With a mean-field microkinetic model on RPBE//rev-vdW-DF2 (worse than guessing on published processes), we obtain for thermal ALD of W on W(110) from WF6, then B2H6 (doses: 10 Pa for 2 s then 100 Pa for 10 s, with 5 s purges) (remark: this model missed its lab check; self-limited growth) a net W growth per cycle (300 °C) of 14 atoms/nm² and a net W growth per cycle (400 °C) of 13 atoms/nm².